1L-PtS2 on polar 1L-CuBiP2S6, √3×√3 on 1×1 cells, rotated by 30°, the polar layer strained to fit
functional: r2SCAN+rVV10
remark: not checked against measurements
biaxial strain ε applied to the CuBiP2S6 layer: -2.25 %
magnitude of the vacuum-level difference across a freestanding CuBiP2S6 layer on this lattice: 0.274 V
biaxial strain ε applied to the PtS2 layer: 0.00 %

Ni(CH3N(CH2)CH2CH2N(CH3)CH3) adsorbed on Al-terminated NiAl(100)
functional: rev-vdW-DF2
total net Bader charge summed over the adsorbate atoms: -2.32 e
ΔWF on adsorption, 1.0 nm² per adsorbate: -1.42 eV
highest harmonic vibrational frequency of the adsorbate: 3047 cm⁻¹

amorphous Ga-Zn oxide (Ga:Zn = 1:5), O atom (bonded to 2 Ga and 1 Zn; 2.88 Å from the defect) at an O vacancy (charge +2; the missing O was bonded to 1 Ga and 3 Zn; nearest metals Zn at 2.2 Å, Zn at 2.4 Å, Zn at 2.8 Å, Ga at 2.9 Å and Ga at 3.1 Å)
functional: HSE06 on r2SCAN geometries
remark: such values missed their lab check; a learned potential made the glass; includes a lasting rearrangement of the glass
nuclear quadrupole coupling constant C_Q of ¹⁷O: 6.77 MHz

Pca2₁ Hf0.5Zr0.5O2 with 12.5% Y on cation sites, compensated by vacancies on 3.12% of O sites, (001) film at +2% biaxial strain, one quasi-random Hf14Zr14Y4O62 cell, lowest unconstrained path found for polarization reversal in 32 formula units
functional: PBEsol
remark: not checked against measurements
ferroelectric switching energy barrier: 28.7 meV per formula unit

wet-etch step in which aqueous H2O2 breaks the Sn-O bond of the SnO2 cluster model Sn(OH)3-OSn(OH)3 while keeping its own O-O bond, 3 further explicit waters, etchant at 1 mol/L, a path on which the metal first binds the new group
functional: r2SCAN-D4/SMD//B3LYP-D4
remark: this method missed its lab check; no saddle was found, so a constrained structure stands in for it; includes the metal's uptake of water; the metal may hold too few waters; forms with a further bridge, which can be much lower, were left out
relative Gibbs energy of TS1 (Sn-O formation, 25 °C, separated reactants taken as zero): -68.5 kJ mol⁻¹

individual Hf atom on the (100) surface of Mo
functional: transition-state theory on RPBE with PBEsol's prefactor
remark: the same calculation in r2SCAN+rVV10 missed its lab check on barriers; probably depends on the cell's size; the prefactor is assumed, and may be tenfold off
single-path rate of place exchange between adatom and surface atom at 25 °C: 1.9e-13 s⁻¹
single-path rate of place exchange between adatom and surface atom at 100 °C: 2.1e-08 s⁻¹
single-path rate of place exchange between adatom and surface atom at 250 °C: 0.012 s⁻¹
single-path rate of place exchange between adatom and surface atom at 400 °C: 18 s⁻¹

MoP in P-6m2, F migration by the interstitial mechanism, at the highest saddle for diffusion in three dimensions, F next to 1 P and 1 Mo
functional: r2SCAN
Bader charge on F: -0.89 e
fluorine atomic volume V from Bader partitioning: 8.0 Å^3

c-ZnS:Cl (F-43m) with Cl_S on 6.25% of S sites, 1.6×10²¹ cm⁻³, periodic array of neutral dopants, at the undoped r2SCAN lattice, no spin-orbit coupling
functional: HSE06 on r2SCAN geometries
remark: this method missed its lab check
increase in the optical gap ΔEg,opt (undoped host, rigid bands, equal electron density): 1.367 eV
m*_opt (undoped host, rigid bands, same electron concentration): 0.489 m0
unscreened plasmon energy of the undoped host at matched electron density in the rigid-band approximation (RBA): 2.12 eV